First-principles data

* K2PdO2 (space group Cmc21), neutral O vacancy (7-fold site), 30-atom cell, from the pure elements: HSE06 (remark: doubtful: it includes the strain energy of another functional's geometry) formation enthalpy 3.4 eV
* La4BiAs2Te (space group P2/m, #10), neutral Bi on the Te site (Bi_Te), 32-atom simulation cell, with respect to the elemental phases: PET-OMAD-S (machine-learned potential) formation enthalpy 1.4 eV
* beta-Hg, neutral interstitial Hg (Hg_i), 32-atom simulation cell, with respect to the elemental phases: PET-MAD-S 1.6 (machine-learned potential) formation enthalpy 0.4 eV
* Ag2CoSn3Se8 (space group R-3m, #166), neutral Se monovacancy (V_Se) (next to 1 Ag and 3 Sn), 28-atom simulation cell, with respect to the elemental phases: r2SCAN (remark: doubtful: it includes the strain energy of another functional's geometry) formation enthalpy 1.5 eV
* WMo3S6Se2 (space group Imm2, #44), neutral Se monovacancy (V_Se), 24-atom simulation cell, with respect to the elemental phases: SevenNet-l3i5+D3(BJ) (machine-learned potential) formation enthalpy 2.6 eV
* MgTiPd14 (space group P4/mmm, #123), neutral Mg on the Pd site (Mg_Pd) (site 2 of 5), 32-atom simulation cell, with respect to the elemental phases: LAK (remark: doubtful: it includes the strain energy of another functional's geometry) formation enthalpy -1.5 eV
* Na2BaSiSe4 (space group I-42m, #121), neutral Na monovacancy (V_Na), 32-atom simulation cell, with respect to the elemental phases: PBEsol formation enthalpy 2.6 eV
* Na2AcYS4 (space group P2/m, #10), neutral Ac monovacancy (V_Ac), 32-atom simulation cell, with respect to the elemental phases: r2SCAN formation enthalpy 10.3 eV
* Cd6SnO8 (space group Fm-3m, #225), neutral H interstitial defect (H_i), 30-atom simulation cell, with respect to the elemental phases: PET-MAD-S 1.6 (machine-learned potential) formation enthalpy -0.4 eV
* Hf2TiSnS8 (space group P3m1, #156), neutral S monovacancy (V_S) (site 4 of 8), 36-atom simulation cell, with respect to the elemental phases: HSE06+D3(BJ) (remark: doubtful: it includes the strain energy of another functional's geometry) formation enthalpy 2.1 eV
* MgAl2GeN4 (space group Pm, #6), neutral interstitial Ge (Ge_i), 32-atom simulation cell, with respect to the elemental phases: HSE06 (remark: doubtful: it includes the strain energy of another functional's geometry) formation enthalpy 8.6 eV
* Fe14AlSi (space group P4/mmm), neutral Fe vacancy (site 4 of 5), 32-atom cell, from the pure elements: r2SCAN formation enthalpy 2.2 eV
* Ca5Ag (space group C2/m), neutral Ag vacancy, 36-atom cell, Ca-rich: r2SCAN+SOC (remark: doubtful: it includes the strain energy of another functional's geometry) formation enthalpy 0.4 eV
* Sr2Au3Zn4Al (space group P-4m2, #115), neutral Sr monovacancy (V_Sr), 30-atom simulation cell, with respect to the elemental phases: r2SCAN+SOC (remark: doubtful: it includes the strain energy of another functional's geometry) formation enthalpy 3.1 eV
* Ba2Ca2PBiO (space group I4mm), neutral Ca interstitial, 35-atom cell, from the pure elements: r2SCAN formation enthalpy 2.5 eV
* NbNiSn (space group P6_3/mmc, #194), neutral Sn monovacancy (V_Sn), 36-atom simulation cell, with respect to the elemental phases: r2SCAN+rVV10 formation enthalpy 2.7 eV
* Sc5RhAu4 (space group P4/mmm), neutral Sc-on-Au antisite (8-fold site), 40-atom cell, from the pure elements: r2SCAN formation enthalpy 1.9 eV
* Si8C7Ge (space group Pmm2, #25), neutral C monovacancy (V_C) (site 5 of 5), 64-atom simulation cell, with respect to the elemental phases: r2SCAN+SOC formation enthalpy 4.3 eV
* Sc3Zr (space group C2/m, #12), neutral Zr monovacancy (V_Zr), 32-atom simulation cell, Sc-rich chemical potentials: r2SCAN+SOC formation enthalpy 1.8 eV
* Ba4PtPd2 (space group I-42d), neutral Pd vacancy, 28-atom cell, from the pure elements: r2SCAN formation enthalpy 0.9 eV
* TaRh6Pt5 (space group Cmmm, #65), neutral Pt monovacancy (V_Pt) (site 2 of 3), 36-atom simulation cell, with respect to the elemental phases: HSE06 (remark: doubtful: it includes the strain energy of another functional's geometry) formation enthalpy 2.5 eV
* ScTi2Co3 (space group P4/mmm, #123), neutral Co on the Ti site (Co_Ti), 24-atom simulation cell, with respect to the elemental phases: r2SCAN (remark: doubtful) formation enthalpy 1.5 eV
* CoPd2Ni2 (space group I4/mmm, #139), neutral Pd monovacancy (V_Pd), 25-atom simulation cell, with respect to the elemental phases: MACE-MPA-0 (machine-learned potential) formation enthalpy 1.6 eV
* HfFe6Zn6 (space group C2/m, #12), neutral Fe monovacancy (V_Fe) (site 2 of 2), 26-atom simulation cell, with respect to the elemental phases: PBEsol (remark: doubtful: it relaxed to a cell whose proportions differ from the given one's by over 8%) formation enthalpy 1.5 eV
* K8Na3Tl13 (space group R-3m, #166), neutral Na on the Tl site (Na_Tl) (next to 4 K, 2 Na and 6 Tl), 24-atom simulation cell, with respect to the elemental phases: r2SCAN formation enthalpy 0.7 eV
* Sr2HfSnO6 (space group P2_1/c, #14), neutral Sn on the Sr site (Sn_Sr), 40-atom simulation cell, with respect to the elemental phases: optPBE-vdW (remark: doubtful: it includes the strain energy of another functional's geometry) formation enthalpy 4.8 eV
* Ba2NiCu (space group R3m, #160), neutral Ba monovacancy (V_Ba) (site 2 of 2), 28-atom simulation cell, with respect to the elemental phases: PBEsol formation enthalpy 1.9 eV
* Ba2BiNbO6 (space group R3, #146), neutral O monovacancy (V_O) (3-fold site), 30-atom simulation cell, with respect to the elemental phases: MACE-MPA-0 (machine-learned potential) formation enthalpy 3.9 eV
* Zr2NbAu (space group P4/mmm, #123), neutral Nb monovacancy (V_Nb), 32-atom simulation cell, with respect to the elemental phases: r2SCAN formation enthalpy 1.7 eV
* Rb2PdBr4Cl2 (space group I4/mmm, #139), neutral Pd on the Br site (Pd_Br), 36-atom simulation cell, with respect to the elemental phases: r2SCAN+D3(BJ) (remark: doubtful) formation enthalpy 0.8 eV
* RbPd2F5 (space group Imma), neutral F vacancy (site 2 of 2), 32-atom cell, from the pure elements: PBEsol (remark: doubtful: the cell isn't fully relaxed) formation enthalpy 2.8 eV
* CsGdS2 (space group P6_3/mmc, #194), neutral Cs monovacancy (V_Cs), 32-atom simulation cell, with respect to the elemental phases: r2SCAN formation enthalpy 3.5 eV